HSE06 ΔSCF on r2SCAN+rVV10 geometries gives a Cl atom (bonded to Hf, and to Hf of the surface; accepting an H bond from O) of intact adsorbed HfCl4 on hydroxylated monoclinic HfO2(001), with 7.6 bridging OH per nm² (coverage 0.95 per nm²) (remark: its lab check passed, but had no case like this; partly dissociated, with a bond stretched by over 18%) a binding energy Eb of the chlorine 2p3/2 level with respect to the vacuum level of the surface without adsorbates (calibrated to one measured line) of 203.91 eV.